Calculated properties

RPBE predicts that a single Cu adatom on Ga-substituted Mo(110) (Ga in 1/4 of the top layer) (remark: the same calculation in r2SCAN+rVV10 missed its lab check on metal adatoms; the added element's arrangement is assumed) has an E_ads (vs. isolated atom, negative = bound) of -2.789 eV.
r2SCAN+rVV10 gives an isolated Ru adatom on Cu(110) under 3% biaxial compressive strain (remark: this method missed its lab check on metal adatoms; the adatom is metastable, as it's lower once it enters or rearranges the surface) an E_ads (vs. isolated atom, negative = bound) of -4.424 eV.
PBEsol predicts that a single Cu adatom on Sn-substituted Ru(0001) (Sn in 1/4 of the top layer) (remark: the same calculation in r2SCAN+rVV10 missed its lab check on metal adatoms; the added element's arrangement is assumed) has an E_ads (vs. isolated atom, negative = bound) of -3.384 eV.
RPBE predicts that the Ru adatom on pseudomorphic 2 ML Nb/W(110) (remark: the same calculation in r2SCAN+rVV10 missed its lab check on metal adatoms; the added element's arrangement is assumed) has an E_ads (vs. isolated atom, negative = bound) of -5.483 eV.
RPBE gives a single Mo adatom on Ta(110) under 3% of biaxial tension (remark: the same calculation in r2SCAN+rVV10 missed its lab check on metal adatoms) an E_ads (vs. isolated atom, negative = bound) of -4.762 eV.
r2SCAN+rVV10 gives a single Ru adatom on fcc Co(111) (remark: this method missed its lab check on metal adatoms) an E_ads (vs. isolated atom, negative = bound) of -5.162 eV.
r2SCAN+rVV10 gives a single Mo adatom on one layer of pseudomorphic Cu on Rh(111) (remark: this method missed its lab check on metal adatoms; the adatom is metastable, as it's lower once it enters or rearranges the surface; it's partly embedded in the top layer; the slab's magnetism may be an artefact; the added element's arrangement is assumed) an E_ads (vs. isolated atom, negative = bound) of -3.295 eV.
PBEsol predicts that a lone tin adatom on the graphene surface (remark: the same calculation in r2SCAN+rVV10 missed its lab check on metal adatoms) has an E_ads (vs. isolated atom, negative = bound) of -0.456 eV.